{"compound": "Pd8InAl2", "space_group": "C2/m", "system": "(100) surface, 12.9 Å film", "method": "HSE12", "calculated band gap [eV]": 0.00}
{"compound": "monoclinic SnPtSe₄", "space_group": "C2/m, #12", "system": "sheet, thickness of 2 layers", "method": "optB88-vdW", "calculated band gap [eV]": 0.64}
{"compound": "Mo3Ru5", "space_group": "P-6m2", "system": "Fe substituting for Mo (site 2 of 2), 16.7% Fe", "method": "GGA-PBEsol", "average DOS within approximately ±0.4 eV of the Fermi level [states/eV per atom]": 0.968}
{"compound": "(100) tetragonal MnGa₃ surface", "space_group": "P4₂/mnm, #136", "system": "6.2 Å thick film", "method": "GGA-PBEsol", "remark": "doubtful", "⟨dNN⟩ [Å]": 2.412, "slab thickness d between the centres of the outermost atoms [Å]": 4.649, "minimum distance between any two atoms [Å]": 2.228}